formula & space group & system & functional & remark & result \\
\hline
Ga$_{4}$Al$_{2}$P$_{3}$Sb$_{3}$ & No. 115 & [110] axis strained uniaxially by -1.2% & PW91 & doubtful: the gap is so narrow that the bands may be inverted & electron effective mass m* 0.05 m₀ \\
lanthanum bismuth antimonide La$_{4}$BiSb$_{3}$ & No. 221 & [001] axis strained uniaxially by -1.5% & r2SCAN & - & mass density 6.645 g/cm^3; average distance from each atom to its closest neighbor 3.244 Å; shortest Bi–neighbor distance in the first coordination shell 3.244 Å; longest Bi–X distance (X = first-shell neighbor) 3.299 Å; strain averaged over the two transverse directions 0.174 % \\
MgLa$_{2}$GeO$_{6}$ & No. 123 & - & r2SCAN & doubtful & m$_{h}$* (harmonic average over directions) 1.099 m₀ \\
Pb$_{2}$Zn$_{2}$SSe$_{3}$ & No. 6 & - & PBE+SOC & - & electron effective mass m* 0.28 m₀ \\
PdNiSi2 & Pmn21 & +1% biaxial strain in the (100) plane & PBE & - & cell volume per atom 14 A^3/atom \\
magnesium lead tin sulfide Mg$_{2}$PbSn$_{2}$S$_{5}$ & No. 139 & (001) plane strained biaxially by -1% & PBE & - & E(ε) − E(0) 1.871 meV per atom; half-trace of the in-plane stress tensor (compression negative) -1.229 GPa \\
TiCoPtAl & Pmmm & - & MACE-MPA-0 (machine-learned potential) & - & cell volume per atom 14 A^3/atom \\
rubidium vanadium oxide Rb$_{6}$V$_{2}$O$_{7}$ & No. 14 & - & PBE+U & - & ΔH$_{f}$ -2.1 eV per atom \\
scandium aluminum nitride Sc$_{2}$AlN$_{3}$ & No. 71 & (001) plane strained biaxially by -1.5% & PBEsol & without LO-TO splitting & highest Γ-point phonon frequency 638 cm⁻¹ \\
zirconium hafnium oxide Zr$_{3}$HfO$_{8}$ & No. 47 & - & PBEsol & - & electron effective mass m* 0.79 m₀ \\
orthorhombic GeSe & - & [001] axis strained uniaxially by +0.75% & rSCAN & - & m$_{h}$* (harmonic average over directions) 1.038 m₀ \\
CsCl-type SrCd & - & - & PBE & - & ΔH$_{f}$ -0.3 eV per atom \\